orthorhombic Cd5Zn22O27 in No. 44 by PBE0 => formation energy -1.43 eV per atom
orthorhombic YMoB4 in No. 55 by DFT-r2SCAN => formation energy -0.68 eV per atom
Rb4LiSn8TeBr19 in P1 by HSEsol => formation energy -1.09 eV per atom
trigonal NdAl2C2 in No. 164 by DFT-r2SCAN => formation energy -0.36 eV per atom
orthorhombic YAsS in No. 62 by DFT-r2SCAN => formation energy -1.70 eV per atom
AgScO2 in R-3m by DFT-r2SCAN => formation energy -2.39 eV per atom
monoclinic Ca3Ni8ScO16 in No. 6 by DFT-r2SCAN => formation energy -1.81 eV per atom
triclinic Ba4Pb2Mg11F34 in No. 2 by DFT-r2SCAN => formation energy -3.78 eV per atom
orthorhombic Tb5O4F7 in No. 39 by DFT-r2SCAN => formation energy -4.29 eV per atom
AgAl2P5 in I-42m by HSE06+D3 => formation energy -0.28 eV per atom
rhombohedral Mg3Al4C4S in No. 166 by DFT-r2SCAN => formation energy -0.41 eV per atom
orthorhombic ordered CdSe0.75S0.25 in No. 31 by DFT-r2SCAN => formation energy -0.77 eV per atom
WB2S4 in P63/mmc by r2SCAN+rVV10 => formation energy -0.66 eV per atom
monoclinic K8Bi3Ta5O24 in No. 12 by DFT-HSE06 => formation energy -2.10 eV per atom
tetragonal BaMgBi2 in No. 139 by r2SCAN+rVV10 => formation energy -0.82 eV per atom
rhombohedral PaBi in No. 166 by DFT-r2SCAN => formation energy -0.26 eV per atom